Computed values

Q: What does r2SCAN+D3(BJ) give for γ-InSe?
A: The volume is 29.6 Å³/atom.

Task: estimate the LDA result for Mo2SSeTe2 (space group P3m1) ((0001) biaxial strain, ε = +1%).
Answer: volume 21.0 Å³/atom

Task: estimate the RPBE result for a 2D slab of AuBr (gold bromide).
Answer: ionization energy 5.43 eV

Q: What does PET-OMat-S (machine-learned potential) give for orthorhombic MgGeN2 ((001) biaxial strain, ε = +2%)?
A: The volume is 12.4 Å³/atom.

Task: estimate the PET-MAD-S 1.6+D3(BJ) (machine-learned potential) result for LaNbO4 (space group I41/a) (+1.5% biaxial strain in the (001) plane).
Answer: lowest optical phonon at the zone centre (negative if imaginary) 87.82 cm⁻¹

Task: estimate the PW91 result for NiIr (space group Pm-3m) (at 1.5 GPa).
Answer: density of states within about 0.2 eV of the Fermi level 1.122 states/eV per atom and mean Fermi velocity 4.170 10⁵ m/s

Task: estimate the PBE result for R8 Si (space group R-3) ((0001) in-plane biaxial strain of +2%, no out-of-plane cell relaxation).
Answer: energy relative to the unstrained cell 9.310 meV/atom and mean in-plane stress, positive in tension 3.953 GPa

Q: What does r2SCAN give for TaRuSi (tantalum ruthenium silicide) (space group Ima2)?
A: The density of states within about 0.4 eV of the Fermi level is 0.648 states/eV per atom.

Q: What does rev-vdW-DF2 give for TiHf3Se2Te6 (space group P3m1)?
A: The density is 7.399 g/cm³, the mean distance to the nearest neighbour is 2.803 Å, the lattice constant a is 3.798 Å, the lattice constant c is 27.07 Å and the mean distance from the Ti site to its 6 nearest neighbours is 2.734 Å.

Q: What does PBEsol give for intermetallic Fe2PtNi (space group Pmmm) ((010) biaxial strain, ε = +4.5%)?
A: The volume is 12.6 Å³/atom.

Q: What does PBEsol give for Al3GaP4 (aluminum gallium phosphide) (space group P-43m) (under uniaxial strain of -1.5% in the [001] direction)?
A: The static permittivity is 11.0.

Q: What does PBEsol give for Sr2ZrFeO6 (strontium zirconium iron oxide) (space group Fm-3m)?
A: The energy of formation is -2.74 eV/atom.

Q: What does PBEsol give for a 2D slab of BiVBr6 (bismuth vanadium bromide) (εxx = +3%, other strain components zero, x ∥ shortest lattice vector)?
A: The ionization energy is 5.55 eV.

Task: estimate the r2SCAN+D3(BJ) result for SnSe2 (tin selenide) (space group Ibam).
Answer: calculated smallest direct gap 1.847 eV
In the lab, SnSe2 (CdI2 type, P-3m1) shows a smallest direct gap of 1.62 eV (single crystal, 300 K, forbidden direct transitions, optical absorption edge).

Q: What does r2SCAN give for NiAl2B6 (nickel aluminum boride) (space group R-3m)?
A: The energy of formation is 0.00 eV/atom.

Q: What does rev-vdW-DF2 give for CdPbO2 (cadmium lead oxide) (space group P4/nmm)?
A: The mean electron mass is 0.51 m_e.